Mo(CO)6 adsorbed on hydroxylated m-HfO2(-111), 2.3 terminal + 2.3 bridging OH nm⁻², adsorbed as the whole molecule, 0.76 per square nanometre by RPA+rSE@PBEsol//r²SCAN+rVV10 (remark: not checked against measurements; a bond of the surface opens) → adsorption energy (negative if bound) -1.01 eV
AlMe3 adsorbed on β-Si3N4(0001) with 6.0 NH2 and 6.0 NH per nm², adsorbed as the whole molecule, 0.67 per square nanometre by r²SCAN+rVV10 (remark: not checked against measurements; counts from the monomer, though the vapour can be largely dimers) → adsorption energy (negative if bound) -1.48 eV
HNEtMe adsorbed on hydroxylated α-Al2O3(0001), with 15.3 bridging OH per nm², adsorbed as the whole molecule, 0.73 per square nanometre by r²SCAN+rVV10 (remark: not checked against measurements) → adsorption energy (negative if bound) -0.70 eV
NH2 adsorbed on Ru(0001) precovered with 1 ML H in fcc hollows, adsorbed as the whole molecule, 0.99 per square nanometre by r²SCAN+rVV10 (remark: not checked against measurements; at best metastable, as a reacted form is lower in r2SCAN+rVV10; a bond of the surface opens) → adsorption energy (negative if bound) -2.07 eV
adsorbed BH2OH on Mo(321) by optB88-vdW//rev-vdW-DF2 (remark: the same calculation in rev-vdW-DF2 missed its lab check) → adsorption energy E_ads (negative = bound) -1.96 eV, formation energy relative to BH3(g), H2O(g) and H2(g) -3.41 eV
Al(C2H5)2F adsorbed on NiAl(110) exposing both Al and Ni atoms by rev-vdW-DF2 (remark: this method missed its lab check) → adsorption energy E_ads (negative = bound) -1.48 eV, E_form using solid Al and CH4, HF and H2 gases as references 0.03 eV
Hf(OiPr)4 adsorbed on 4H-SiC(0001), with one OH on each top Si atom, adsorbed as the whole molecule, 0.56 per square nanometre by RPBE-D3//r²SCAN+rVV10 (remark: not checked against measurements; an idealized termination; counts from the monomer, though the vapour can be largely dimers) → adsorption energy (negative if bound) -0.86 eV
CF4 adsorbed on α-cristobalite SiO2(101) with 4.9 Si-CH3 per nm², coverage 0.61 per nm², intact by RPBE-D3//r²SCAN+rVV10 (remark: not checked against measurements) → adsorption energy (negative if bound) -0.12 eV
Mo(CO)6 adsorbed on bare Ge(100), with buckled dimers (p(2×2)), coverage 0.78 per nm², intact by HSE06-D3//r²SCAN+rVV10 (remark: the same calculation in r2SCAN+rVV10 missed its lab check; at best metastable, as a reacted form is lower in r2SCAN+rVV10) → adsorption energy (negative if bound) -0.69 eV
CH4 adsorbate on a clean TiO2(101) substrate (anatase phase), adsorbed as the whole molecule, 0.86 per square nanometre by RPA+rSE@PBEsol//r²SCAN+rVV10 (remark: this method missed its lab check) → adsorption energy (negative if bound) -0.27 eV
GeH4 on clean CoSi2(111) with a Si-Co-Si trilayer termination, adsorbed as the whole molecule, 0.91 per square nanometre by rev-vdW-DF2 (remark: not checked against measurements; at best metastable, as a reacted form is lower in r2SCAN+rVV10) → adsorption energy (negative if bound) -0.20 eV
AlCl2I adsorbed on Al/Sc-terminated Al3Sc(111) by RPBE//rev-vdW-DF2 (remark: the same calculation in rev-vdW-DF2 missed its lab check; some starts fell apart, so it may be short-lived) → adsorption energy E_ads (negative = bound) -1.19 eV, E_form using solid Al and HCl, HI and H2 gases as references -4.00 eV
HCl/hexagonal La2O3(0001) (clean), adsorbed as the whole molecule, 0.83 per square nanometre by HSE06-D3//r²SCAN+rVV10 (remark: not checked against measurements; at best metastable, as a reacted form is lower in r2SCAN+rVV10) → adsorption energy (negative if bound) -0.31 eV
BuSH adsorbed on a free monolayer of MoS2, adsorbed as the whole molecule, 0.72 per square nanometre by ωB97M-V//r²SCAN+rVV10 (remark: not checked against measurements) → adsorption energy (negative if bound) -0.58 eV
Ta(NMe2)5 adsorbed on TiN(111), with a full layer of NH in the places of the next N, coverage 0.68 per nm², intact by vdW-DF2 (remark: not checked against measurements; an idealized termination) → adsorption energy (negative if bound) -0.76 eV
SiH2Cl2 on p(2×2)-O/Ir(111), 0.25 ML O in fcc hollows, adsorbed as the whole molecule, 0.98 per square nanometre by vdW-DF2 (remark: not checked against measurements; at best metastable, as a reacted form is lower in r2SCAN+rVV10) → adsorption energy (negative if bound) -0.47 eV
SiH3F adsorbed on Si-terminated tetragonal WSi2(112) by RPBE//rev-vdW-DF2 (remark: the same calculation in rev-vdW-DF2 missed its lab check) → adsorption energy E_ads (negative = bound) 0.09 eV, formation energy relative to HF(g), SiH4(g) and H2(g) -0.89 eV
Si3H8/C54-TiSi2(111) (Si-terminated, Si precoverage 8.8 nm⁻²), lateral cell area: 1.36 nm² by r²SCAN+rVV10//rev-vdW-DF2 (remark: the same calculation in rev-vdW-DF2 missed its lab check on clean surfaces) → adsorption energy E_ads (negative = bound) -0.47 eV
N2H4/Si0.5Ge0.5(100)-p(2×2), bare surface, buckled dimers, adsorbed as the whole molecule, 0.82 per square nanometre by rev-vdW-DF2//r²SCAN+rVV10 (remark: the same calculation in r2SCAN+rVV10 missed its lab check; one random arrangement of the alloy) → adsorption energy (negative if bound) -1.57 eV
SiF2 adsorbed on silicon (100)-(2×1) terminated with one Cl per dimer atom, adsorbed as the whole molecule, 0.85 per square nanometre by ωB97M-V//r²SCAN+rVV10 (remark: not checked against measurements; at best metastable, as a reacted form is lower in r2SCAN+rVV10) → adsorption energy (negative if bound) -0.21 eV
H2S on (111)-oriented diamond with a single hydrogen atom bonded to every surface carbon, adsorbed as the whole molecule, 1.14 per square nanometre by RPBE-D3//r²SCAN+rVV10 (remark: not checked against measurements) → adsorption energy (negative if bound) -0.15 eV
GaCl3 adsorbed on hydroxylated wurtzite ZnO(10-10), with 3.0 terminal OH, 3.0 bridging OH and 3.0 H2O per nm², coverage 0.75 per nm², intact by HSE06-D3//r²SCAN+rVV10 (remark: not checked against measurements; counts from the monomer, though the vapour can be largely dimers; a bond of the surface opens) → adsorption energy (negative if bound) -2.15 eV
MeCN adsorbed on bare Cu(111), coverage 1.14 per nm², intact by vdW-DF2 (remark: the same calculation in r2SCAN+rVV10 missed its lab check) → adsorption energy (negative if bound) -0.29 eV
XeF2 adsorbed on amorphous InGaZnO4 with 6.9 OH per nm², coverage 0.86 per nm², intact by RPBE-D3//r²SCAN+rVV10 (remark: not checked against measurements; one small patch, and a learned potential made the glass; the surface is metastable, as it has a lower form; at best metastable, as a reacted form is lower in r2SCAN+rVV10) → adsorption energy (negative if bound) -0.67 eV
Mo(N(CH3)2)4 adsorbed on Mo/N-terminated β-Mo2N(001) by rev-vdW-DF2 (remark: this method missed its lab check) → adsorption energy E_ads (negative = bound) -4.03 eV, E_form using solid Mo and CH4, NH3 and H2 gases as references 5.17 eV
CH3NCH2 adsorbed on NiSi(111) exposing both Ni and Si atoms by r²SCAN+rVV10//rev-vdW-DF2 (remark: the same calculation in rev-vdW-DF2 missed its lab check) → adsorption energy E_ads (negative = bound) -2.75 eV, formation energy relative to CH4(g), NH3(g) and H2(g) 0.74 eV
MeOH adsorbed on Co(0001), with a full layer of H in fcc hollows, adsorbed as the whole molecule, 1.19 per square nanometre by r²SCAN+rVV10 (remark: not checked against measurements) → adsorption energy (negative if bound) -0.27 eV
adsorbed SiH3OC(CH3)(CHC(CH3)(O)) on Rh(111) by optB88-vdW//rev-vdW-DF2 (remark: the same calculation in rev-vdW-DF2 missed its lab check; a lower, chelated state may have been missed; some starts fell apart, so it may be short-lived) → adsorption energy E_ads (negative = bound) -1.84 eV, E_f (vs. CH4(g), H2O(g), SiH4(g), H2(g)) 3.16 eV
SiClF3 on Ru/Si-terminated RuSi(110) (CsCl prototype) by optB88-vdW//rev-vdW-DF2 (remark: the same calculation in rev-vdW-DF2 missed its lab check) → adsorption energy E_ads (negative = bound) -0.35 eV, E_f (vs. HF(g), SiH4(g), HCl(g), H2(g)) -5.17 eV
Pt(MeCp)Me3 adsorbed on W(110), with half a layer of O in threefold hollows (2×1), adsorbed as the whole molecule, 0.88 per square nanometre by rev-vdW-DF2 (remark: not checked against measurements) → adsorption energy (negative if bound) -0.79 eV
adsorbed CO on CoSi(100) (mixed Co/Si termination, SiCl precoverage 8.5 nm⁻²), lateral cell area: 1.17 nm² by r²SCAN+rVV10//rev-vdW-DF2 (remark: the same calculation in rev-vdW-DF2 missed its lab check on clean surfaces; the layer rearranges into a higher form than its reference, and a lower one may exist; the search may have missed a lower arrangement of the layer; the slab's lower magnetic state isn't used) → adsorption energy E_ads (negative = bound) -1.45 eV, ΔE_ads relative to the clean surface (positive = weaker adsorption) 0.81 eV
O2 adsorbed at a hydroxylated β-Ga2O3(010) surface with 5.8 singly coordinated and 5.8 bridging OH per nm², adsorbed as the whole molecule, 0.73 per square nanometre by ωB97M-V//r²SCAN+rVV10 (remark: not checked against measurements) → adsorption energy (negative if bound) -0.19 eV